crystal, system, method, remark, result
first transition state in the aqueous cleavage of the Ge-Ge bond of Ge(GeH3)(OH)2-GeH3 (a cluster model of germanium) by HF2⁻ with NH4⁺, "3 further explicit waters, etchant at 1 mol/L, its parts already together, direct path with no adduct; at this point: Ge-F forms and Ge-Ge breaks", ωB97M-V/SMD//B3LYP-D4, -, Wiberg bond order (WBO) of the germanium–germanium bond to the leaving group 0.11; net atomic charge of the germanium centre from intrinsic atomic orbitals 1.33 e; intrinsic atomic orbital (IAO) charge of the departing germanium -0.39 e; forming-bond Ge–F Wiberg index 0.56
transition state in the aqueous oxidation of the Ge-Ge bond of GeH(GeH3)(SiH3)-GeH3 (a cluster model of SiGe) by H2O2, "3 further explicit waters, etchant at 1 mol/L, one-step oxidation; at this point: 2 Ge-O bonds form, Ge-Ge breaks, O-O breaks and H transfer", ωB97M-V/SMD//B3LYP-D4, "probably too high, as this functional overestimates saddles with a long O-O bond", Wiberg bond order (WBO) of the germanium–germanium bond to the leaving group 0.65; net atomic charge of the germanium centre from intrinsic atomic orbitals 0.05 e; intrinsic atomic orbital (IAO) charge of the departing germanium 0.43 e; forming-bond Ge–O Wiberg index 0.22
first transition state in the aqueous cleavage of the Ge-Ge bond of Ge(GeH3)2(OH)-GeH3 (a cluster model of germanium) by HF2⁻, "3 further explicit waters, etchant at 1 mol/L, direct path with no adduct; at this point: Ge-F forms and Ge-Ge breaks", ωB97M-V/SMD//B3LYP-D4, -, Wiberg bond order (WBO) of the germanium–germanium bond to the leaving group 0.15; net atomic charge of the germanium centre from intrinsic atomic orbitals 0.90 e; intrinsic atomic orbital (IAO) charge of the departing germanium -0.37 e; forming-bond Ge–F Wiberg index 0.51
the transition state in the aqueous cleavage of the Ge-Ge bond of GeH(GeH3)(SiH3)-GeH3 (a cluster model of SiGe) by HF2⁻, "3 further explicit waters, etchant at 1 mol/L, direct path with no adduct; at this point: Ge-F forms, Ge-Ge breaks and H transfer", ωB97M-V/SMD//B3LYP-D4, -, Wiberg bond order (WBO) of the germanium–germanium bond to the leaving group 0.08; net atomic charge of the germanium centre from intrinsic atomic orbitals 0.52 e; intrinsic atomic orbital (IAO) charge of the departing germanium -0.22 e; forming-bond Ge–F Wiberg index 0.52
"the first transition state in the aqueous cleavage of the Ge-Ge bond of Ge(OH)2-Ge on an edge of a ten-atom cage cut from germanium and capped with H, as on a (100) face (a cluster model of germanium) by HF", "3 further explicit waters, etchant at 1 mol/L, associative path; at this point: Ge-F forms and 2 H transfers", ωB97M-V/SMD//B3LYP-D4, -, Wiberg bond order (WBO) of the germanium–germanium bond to the leaving group 0.91; net atomic charge of the germanium centre from intrinsic atomic orbitals 0.95 e; intrinsic atomic orbital (IAO) charge of the departing germanium 0.02 e; forming-bond Ge–F Wiberg index 0.25
second transition state in the aqueous oxidation of the Ge-Ge bond of GeF3-GeH3 (a cluster model of germanium) by HO2⁻, "3 further explicit waters, etchant at 1 mol/L, multistep oxidation; at this point: Ge-O forms", ωB97M-V/SMD//B3LYP-D4, -, Wiberg bond order (WBO) of the germanium–germanium bond to the leaving group 0.89; net atomic charge of the germanium centre from intrinsic atomic orbitals 1.43 e; intrinsic atomic orbital (IAO) charge of the departing germanium 0.26 e; forming-bond Ge–O Wiberg index 0.09
first intermediate in the aqueous cleavage of the Ge-Ge bond of Ge(GeH3)(OH)2-GeH3 (a cluster model of germanium) by water (helped by NH3), "3 further explicit waters, etchant at 1 mol/L, associative path; at this point: adduct", ωB97M-V/SMD//B3LYP-D4, -, Wiberg bond order (WBO) of the germanium–germanium bond to the leaving group 0.92; net atomic charge of the germanium centre from intrinsic atomic orbitals 0.94 e; intrinsic atomic orbital (IAO) charge of the departing germanium 0.22 e
transition state in the aqueous oxidation of the Ge-Ge bond of GeH2(GeH3)-GeH3 (a cluster model of germanium) by H2O2 with NH3, "3 further explicit waters, etchant at 1 mol/L, its parts already together, one-step oxidation; at this point: 2 Ge-O bonds form, Ge-Ge breaks and O-O breaks", ωB97M-V/SMD//B3LYP-D4, "probably too high, as this functional overestimates saddles with a long O-O bond", Wiberg bond order (WBO) of the germanium–germanium bond to the leaving group 0.70; net atomic charge of the germanium centre from intrinsic atomic orbitals 0.20 e; intrinsic atomic orbital (IAO) charge of the departing germanium 0.42 e; forming-bond Ge–O Wiberg index 0.26
the first transition state in the aqueous cleavage of the Ge-Ge bond of Ge(GeH3)(OH)2-GeH3 (a cluster model of germanium) by HF2⁻, "3 further explicit waters, etchant at 1 mol/L, associative path; at this point: Ge-F forms", ωB97M-V/SMD//B3LYP-D4, -, Wiberg bond order (WBO) of the germanium–germanium bond to the leaving group 0.94; net atomic charge of the germanium centre from intrinsic atomic orbitals 0.92 e; intrinsic atomic orbital (IAO) charge of the departing germanium 0.25 e; forming-bond Ge–F Wiberg index 0.09
second transition state in the aqueous cleavage of the Ge-Ge bond of Ge(GeH3)2F-GeH3 (a cluster model of germanium) by F⁻, "3 further explicit waters, etchant at 1 mol/L, associative path; at this point: Ge-O forms and Ge-Ge breaks", ωB97M-V/SMD//B3LYP-D4, the vibrations don't confirm a saddle, Wiberg bond order (WBO) of the germanium–germanium bond to the leaving group 0.15; net atomic charge of the germanium centre from intrinsic atomic orbitals 0.93 e; intrinsic atomic orbital (IAO) charge of the departing germanium -0.37 e; forming-bond Ge–O Wiberg index 0.09
first intermediate in the aqueous cleavage of the Ge-Ge bond of GeH(GeH3)F-GeH3 (a cluster model of germanium) by water, "3 further explicit waters, in pure water, associative path; at this point: adduct", ωB97M-V/SMD//B3LYP-D4, -, Wiberg bond order (WBO) of the germanium–germanium bond to the leaving group 0.97; net atomic charge of the germanium centre from intrinsic atomic orbitals 0.58 e; intrinsic atomic orbital (IAO) charge of the departing germanium 0.27 e; Wiberg bond order of the new Ge–O bond 0.17
first transition state in the aqueous oxidation of the Ge-Ge bond of GeHF2-GeH3 (a cluster model of germanium) by H2O2, "3 further explicit waters, etchant at 1 mol/L, multistep oxidation; at this point: Ge-O forms and 2 H transfers", ωB97M-V/SMD//B3LYP-D4, -, Wiberg bond order (WBO) of the germanium–germanium bond to the leaving group 0.92; net atomic charge of the germanium centre from intrinsic atomic orbitals 1.12 e; intrinsic atomic orbital (IAO) charge of the departing germanium 0.25 e; forming-bond Ge–O Wiberg index 0.44